Calculated properties

At the optB88-vdW//r²SCAN+rVV10 level, the reaction HfCl4 → HfCl3* + Cl* at a full inhibitor layer of 3-hexyne (bound by hexyne → C6H9* + ½ H2; 3.4 per nm²), less one molecule per cell, on bare W(110) slab (surface cell area 1.48 nm²) (remark: not checked against measurements) shows an E(adsorbed products) − E(separated reactants) of -1.71 eV.
At the HSE06 on r²SCAN+rVV10 geometries level, polar o-Hf<sub>0.25</sub>Zr<sub>0.75</sub>O<sub>2</sub> with 6.25% of the cations replaced by Ge (unstressed, one Zr<sub>23</sub>Hf<sub>7</sub>Ge<sub>2</sub>O<sub>64</sub> SQS, uniform polarization inversion, SA-type oxygen displacement across the cation planes, Pbcm structure on the path) shows a calculated band-gap energy (at the transition state) of 5.22 eV.
According to ωB97M-V//ωB97X-D3(BJ), the gas-phase dissociative electron attachment e⁻ + BMeBr2 → BMeBr + Br⁻ (remark: not checked against measurements) has a thermochemical threshold E<sub>th</sub>(0 K) of 1.16 eV.
According to r²SCAN+rVV10, polar orthorhombic (Pca21) ZrO2 with Ce on 6.25% of the cation sites ((001) film at -2% biaxial strain, one quasi-random Zr30Ce2O64 cell, uniform polarization reversal with the polar and spacer layers swapping roles) (remark: not checked against measurements) has a ferroelectric switching energy barrier of 33.8 meV per formula unit, an energy difference between the reversed and initial states at fixed dopant positions of 0.0 meV per formula unit and a P<sub>sp</sub> (half the switching charge along c) of 57.2 μC/cm2.